DFT results

Crystal, Case, Theory, Remark, Result
a-Al2O3 functionalized with OH at 7.2 groups/nm², "Mo atom (in a molecule with no bond to the surface; bonded to 12 C) of intact adsorbed Mo(C6H6)2, surface concentration Γ = 0.90 nm⁻²", r²SCAN ΔSCF on r²SCAN+rVV10 geometries, "its lab check passed, but had no case like this; one small patch, and a learned potential made the glass; the surface is metastable, as it has a lower form; its calibration, in a metal, may not carry over; less sure for a transition metal in a compound", BE(Mo 3d5/2) relative to E_vac of the surface prior to adsorption (single-line experimental calibration) 231.91 eV
Mo(110) slab with a p(2×1) array of O adatoms in threefold-coordinated hollows (½ monolayer), "surface Mo atom (bonded to H, O and 10 Mo; 1.1 Å below the adsorbate-free surface's top heavy atom) beside intact adsorbed SiH3(NMe2), surface concentration Γ = 0.89 nm⁻²", PBEsol ΔSCF on r²SCAN+rVV10 geometries, "its lab check passed, but had no case like this; at best metastable, as a reacted form is lower", Mo 3d5/2 core-level binding energy relative to EF (calibrated against one experimental peak) 227.99 eV; Mo 3d5/2 binding energy shift relative to the substrate peak 0.09 eV
"hydroxylated bixbyite Y2O3(111), with 3.1 bridging OH per nm²", "Mo atom (in ClMoO2; bonded to 2 O and Cl, and to 2 O of the surface) of reacted MoO2Cl2 (split into ClMoO2 (on O and Y) and Cl (on Y)), coverage 0.52 per nm²", HSE06 ΔSCF on r²SCAN+rVV10 geometries, "its lab check passed, but had no case like this; its calibration, in a metal, may not carry over; other products may be lower; less sure, as electrons probably drifted into a level that the hole pulls down; functionals disagree widely; less sure for a transition metal in a compound", BE(Mo 3d5/2) relative to E_vac of the surface prior to adsorption (single-line experimental calibration) 236.86 eV
"bare θ-TaN(0001), ending in Ta", "Mo atom (in C6MoO6; bonded to 6 C, and to 2 Ta of the surface) of reacted Mo(CO)6 (split into C5MoO5 (on Ta) and CO (on Ta)), surface concentration Γ = 1.12 nm⁻²", RPBE ΔSCF on r²SCAN+rVV10 geometries, "its lab check passed, but had no case like this; the surface is metastable, as it has a lower form; its calibration, in a metal, may not carry over; other products may be lower; less sure for a transition metal in a compound", Mo 3d5/2 core-level binding energy relative to EF (calibrated against one experimental peak) 227.99 eV
diamond(111) face saturated with one H per topmost C atom, "Mo atom (in ClMoO2; bonded to 2 O and Cl, and to C of the surface) of the adsorbed product of the step C-H* + MoO2Cl2 → C-MoO2Cl* + HCl, surface concentration Γ = 1.14 nm⁻²", PBEsol ΔSCF on r²SCAN+rVV10 geometries, "its lab check passed, but had no case like this; its calibration, in a metal, may not carry over; the product may have lower forms; less sure, as electrons probably drifted into a level that the hole pulls down; functionals disagree widely; less sure for a transition metal in a compound", BE(Mo 3d5/2) relative to E_vac of the surface prior to adsorption (single-line experimental calibration) 235.14 eV
"hydroxylated monoclinic HfO2(-111), with 2.3 terminal OH, 2.3 bridging OH and 2.3 H2O per nm²", "Mo atom (bonded to 2 O and 2 Cl, and to 2 O of the surface) of intact adsorbed MoO2Cl2, coverage 0.76 per nm²", r²SCAN ΔSCF on r²SCAN+rVV10 geometries, "its lab check passed, but had no case like this; its calibration, in a metal, may not carry over; a bond of the surface opens; less sure, as electrons probably drifted into a level that the hole pulls down; functionals disagree widely; less sure for a transition metal in a compound", BE(Mo 3d5/2) relative to E_vac of the surface prior to adsorption (single-line experimental calibration) 237.54 eV